r2SCAN meta-GGA gives TiTaNiPt [P4mm, tetragonal] a plasma frequency of 4.37 eV, a rms Fermi velocity of 4.59 ×10⁵ m/s, a resistivity times mean free path of 12.7 ×10⁻¹⁶ Ω m², a lowest plasma frequency of 3.19 eV, a highest plasma frequency of 4.85 eV and a resistivity times mean free path along best axis of 10.5 ×10⁻¹⁶ Ω m².

r2SCAN meta-GGA predicts that V2CrMn [P4/mmm, tetragonal] has a plasma frequency of 5.13 eV, a rms Fermi velocity of 4.84 ×10⁵ m/s, a resistivity times mean free path of 10.3 ×10⁻¹⁶ Ω m², a lowest plasma frequency of 5.07 eV, a highest plasma frequency of 5.26 eV and a resistivity times mean free path along best axis of 10.3 ×10⁻¹⁶ Ω m².